First-principles data

dehydrated amorphous SiO₂ with strained, exposed Si and a free OH density of 1.4 nm⁻², band of the symmetric Hf-Cl stretch of Cl bonded to Hf (one mode per cell) at the reacting site after the step O-H* + HfCl4 → O-HfCl3* + HCl, lateral cell size 1.5 nm² / rev-vdW-DF2 (remark: not checked against measurements; one small patch, and a learned potential made the glass; the product may have lower forms) / infrared band strength per cell for out-of-plane polarisation 0.0 km/mol
Si(100)-(2×1), with one NH2 and one H on each dimer, and every NH2 on the same side of the row, band of the Mo-N stretch of NH bonded to Mo and Si (mixed with the Si-N stretch of NH bonded to Mo and Si; one mode per cell) at the reacting site after the step N-H* + MoO2Cl2 → N-MoO2Cl* + HCl, 1.2 nm² cell / rev-vdW-DF2 (remark: not checked against measurements; the product may have lower forms) / infrared band strength per cell for out-of-plane polarisation 61 km/mol